DFT results

crystal & space group & case & method & result \\
\hline
GeSi₂O₆ & C222, No. 21 & 12 GPa & PBEsol & longest Ge–neighbour distance in the first coordination sphere 1.710 Å; (V − V0)/V0 -9.811 % \\
GeSi5N8 & Pm & +1.6% biaxial strain in the (010) plane & LDA & longest Ge–neighbour distance in the first coordination sphere 1.843 Å; out-of-plane strain normal to (010) -0.636 % \\
ordered Sn₀.₂₅Ge₀.₇₅Te & Cm, No. 8 & ε_biax = -1.5% in the (001) plane & r2SCAN & longest Ge–neighbour distance in the first coordination sphere 3.307 Å \\
ordered Ge₀.₅Si₀.₅O₂ & C2, No. 5 & ε_biax = -0.75% in the (001) plane & PBEsol & longest Ge–neighbour distance in the first coordination sphere 1.773 Å; out-of-plane strain normal to (001) 0.253 % \\
Pt₇NiGe₄Si₄ & Pm, No. 6 & ε_biax = +1.5% in the (001) plane & PBE & longest Ge–neighbour distance in the first coordination sphere 3.027 Å; out-of-plane strain normal to (001) -1.555 % \\
ordered Si₀.₅Ge₀.₃₇₅Sn₀.₁₂₅ & Cm, No. 8 & +0.8% [010] uniaxial strain & PBE & longest Ge–neighbour distance in the first coordination sphere 2.599 Å; strain averaged over the two transverse directions -0.161 % \\
Ge₃Cl₈ & P2₁/c, No. 14 & +1.6% [010] uniaxial strain & rev-vdW-DF2 & longest Ge–neighbour distance in the first coordination sphere 2.485 Å; strain averaged over the two transverse directions -0.287 % \\
W3Hf5Si6Ge2 & Pmm2 & +2.4% uniaxial strain along [010] & PBEsol & longest Ge–neighbour distance in the first coordination sphere 3.165 Å; strain averaged over the two transverse directions -1.101 % \\
ordered Sn₀.₅Ge₀.₂₅Si₀.₂₅ & Pmm2, No. 25 & +0.5% [001] uniaxial strain & PBE & longest Ge–neighbour distance in the first coordination sphere 2.680 Å; strain averaged over the two transverse directions -0.146 % \\
ordered Ge₀.₂₅Si₀.₇₅O₂ & C2/m, No. 12 & ε_biax = +0.5% in the (100) plane & PBEsol & longest Ge–neighbour distance in the first coordination sphere 1.899 Å; out-of-plane strain normal to (100) -0.478 % \\
GeSi2N4 & Pm & +0.8% uniaxial strain along [001] & PBEsol & longest Ge–neighbour distance in the first coordination sphere 1.841 Å; strain averaged over the two transverse directions -0.239 % \\
PdNiGe₂ & P2₁/m, No. 11 & ε_biax = -3% in the (010) plane & PBEsol & longest Ge–neighbour distance in the first coordination sphere 2.795 Å; out-of-plane strain normal to (010) 4.332 % \\
Li4Au3Cu3Ge2 & Cm & +3.6% biaxial strain in the (010) plane & PBE & longest Ge–neighbour distance in the first coordination sphere 2.692 Å; out-of-plane strain normal to (010) -2.498 % \\
ordered Sn₀.₅Ge₀.₅Se₂ & P2/m, No. 10 & ε_biax = +3% in the (100) plane & PBE+D3(BJ) & longest Ge–neighbour distance in the first coordination sphere 2.645 Å; out-of-plane strain normal to (100) -5.459 % \\
SnSi2Ge3 & C222 & -2% biaxial strain in the (001) plane & PBEsol & longest Ge–neighbour distance in the first coordination sphere 2.578 Å; out-of-plane strain normal to (001) 1.631 % \\
Pb2GeSi5 & Cmm2 & -0.8% uniaxial strain along [001] & PBE & longest Ge–neighbour distance in the first coordination sphere 2.691 Å; strain averaged over the two transverse directions 0.237 % \\
CrGe₂S₃ & Immm, No. 71 & - & PBEsol & longest Ge–neighbour distance in the first coordination sphere 2.724 Å \\
ordered Sn₀.₂₅Ge₀.₇₅Se & Pm, No. 6 & -1.5% [010] uniaxial strain & rev-vdW-DF2 & longest Ge–neighbour distance in the first coordination sphere 2.620 Å; strain averaged over the two transverse directions 0.621 % \\
GeZrO₄ & Cmmm, No. 65 & +1% [010] uniaxial strain & PBEsol & longest Ge–neighbour distance in the first coordination sphere 1.965 Å; strain averaged over the two transverse directions -0.066 % \\
ordered NiSi₀.₂₅Ge₀.₇₅ & Pm, No. 6 & ε_biax = +2% in the (001) plane & PBE & longest Ge–neighbour distance in the first coordination sphere 2.905 Å; out-of-plane strain normal to (001) -2.199 % \\
GeO2 & Pccn & +3% biaxial strain in the (001) plane & r2SCAN & longest Ge–neighbour distance in the first coordination sphere 1.760 Å; out-of-plane strain normal to (001) -4.011 % \\
ordered Si₃.₅Ge₁.₅C₂ & Imm2, No. 44 & ε_biax = +1.5% in the (001) plane & PBEsol & longest Ge–neighbour distance in the first coordination sphere 2.350 Å; out-of-plane strain normal to (001) -1.199 % \\
ordered Si₀.₅Ge₂.₅N₄ & Pm, No. 6 & ε_biax = +1% in the (001) plane & PBE & longest Ge–neighbour distance in the first coordination sphere 1.901 Å; out-of-plane strain normal to (001) -0.811 % \\
ordered Sn₀.₂Ge₀.₄Si₀.₄ & Cm, No. 8 & ε_biax = +1% in the (001) plane & r2SCAN & longest Ge–neighbour distance in the first coordination sphere 2.642 Å; out-of-plane strain normal to (001) -0.610 % \\